LAK on r2SCAN geometries gives an O atom (bonded to 2 In and 1 Ga; 2.93 Å from the defect) at an O vacancy (charge 0; the missing O was bonded to 3 In and 1 Zn; nearest metals In at 1.3 Å, In at 2.1 Å, Zn at 2.2 Å, In at 2.9 Å and Ga at 3.0 Å) in InGaZnO$_4$ in the amorphous phase (remark: such values missed their lab check; a learned potential made the glass) a ¹⁷O NMR quadrupolar coupling parameter C_Q of 4.94 MHz.